First-principles data

When HfNb5C4 (hafnium niobium carbide) in C2/m is calculated with isotropic Eliashberg theory in r2SCAN, the superconducting Tc within the isotropic approximation to Eliashberg theory is 0.2 K.
We ran r2SCAN meta-GGA on Au2GaAlO4 (gold gallium aluminum oxide) in P-3m1 and found that its enthalpy of formation is -1.70 eV per atom.
We ran r2SCAN+U on LiVF5 (lithium vanadium fluoride) in C2/c and found that its cell volume per atom is 12.2 A^3/atom.
When intermetallic TaMo4(118) surface in I4/mmm is calculated with r2SCAN meta-GGA, the γ_surf is 3.29 J/m^2.